| compound | space group | system | method | remark | result | observed |
|---|---|---|---|---|---|---|
| BaMgPd2In2 | P-3m1 | - | DFT (LDA) | - | average volume per atom 23 Å³ per atom | - |
| AgZn2GaSe4 | I-42m | - | DFT-PBEsol | - | lowest ω_opt(Γ) (< 0 if imaginary) 44.70 cm^-1; average lattice thermal conductivity at 300 K 3.887 W m⁻¹ K⁻¹; κ_ph(300 K) perpendicular to the c axis 3.952 W m⁻¹ K⁻¹; c-axis lattice thermal conductivity at 300 K 3.756 W m⁻¹ K⁻¹; Tr(κ_L)/3 at 300 K with zero isotopic mass variance 3.929 W m⁻¹ K⁻¹ | - |
| Hf2FeCu | Fm-3m | - | RPA@PBEsol | doubtful: it includes the strain energy of another functional's geometry | heat of formation -0.2 eV per atom | - |
| K2TlInO4 | P2/m | - | DFT-PBEsol | - | heat of formation -1.4 eV per atom | - |
| LiVCoAl | F-43m | biaxial ε_∥ = +1.2%, (001) plane | vdW-DF-cx | - | calculated direct band gap 0.805 eV | - |
| Cd3SSeTe | P3m1 | - | PET-OMat-S (machine-learned potential) | - | C44 11.35 GPa; Poisson's ratio (Hill) 0.352; speed of sound (longitudinal, polycrystalline) 3.420 km s⁻¹; transverse acoustic velocity v_T in polycrystalline form 1.633 km s⁻¹; elastic-constant Debye temperature T_D 174.7 K | - |
| CaMgPt2O6 | R3 | - | MACE-MPA-0+D3(BJ) (machine-learned potential) | - | average volume per atom 11 Å³ per atom | - |
| Mn2Pb3Se2Te3 | R3m | - | revPBE0 | not the ground state | average volume per atom 29 Å³ per atom | - |
| SnPt2S4Se2 | P3m1 | -3% [1-100] uniaxial strain | rVV10 | - | lowest ω_opt(Γ) (< 0 if imaginary) 23.19 cm^-1 | - |
| RhTaO4 | Cmmm | - | PBEsol+DMFT | - | calculated band-gap energy 0.6 eV | - |
| ordered Sn0.5Ge0.25Si0.25 | P-4m2 | biaxial ε_∥ = -1.5%, (001) plane | PET-OMAD-S (machine-learned potential) | - | strain energy 3.116 meV/atom; mean in-plane normal stress in the tension-positive convention -1.209 GPa | - |
| TiTaGaAl | Pmmm | - | DFT-PBEsol | - | heat of formation -0.3 eV per atom | - |
| AuBiO2 | C2/m | - | SevenNet-0 (machine-learned potential) | - | heat of formation -0.8 eV per atom | - |
| rocksalt SrO | - | biaxial ε_∥ = +1.6%, (001) plane | HSE06+BSE | - | n_BSE(589 nm) 2.080 | unstrained SrO (Fm-3m): refractive index = 1.867 (at 600 nm) |
| HHgCl3 | P-1 | - | r2SCAN+D4 | - | average volume per atom 25 Å³ per atom | - |
| SnSi11 | Pmm2 | - | DFT-PBEsol | - | B_0 87 GPa | - |
| Ti2NbIr | P42/mmc | - | DFT-PBEsol | without LO-TO splitting | ω_max(Γ) 325 cm^-1 | - |
| CdP2 | Pna21 | - | DFT-r2SCAN | - | calculated band-gap energy 1.6 eV | CdP2 (phase not stated): band gap = 1.93 eV (approximate) |
| InAl5As3P3 | P3m1 | - | DFT-r2SCAN | doubtful | c-axis lattice thermal conductivity at 300 K 9.582 W m⁻¹ K⁻¹ | - |
| Ba2IrNiO6 | Fm-3m | - | vdW-DF-C09 | - | heat of formation -2.0 eV per atom | - |
| MoN2 | P-6m2 | pressurized to 4 GPa | DFT-PBEsol | - | average volume per atom 9 Å³ per atom | - |
| Tl2CdF4 | I4/mmm | - | DFT-r2SCAN | - | heat of formation -2.1 eV per atom | - |
| InAl3P3As | Pmm2 | -0.75% biaxial strain in the (001) plane | HISS | - | calculated direct band gap 2.522 eV | - |
| MgRhNi2C | P4/mmm | - | AM05 | - | average volume per atom 11 Å³ per atom | - |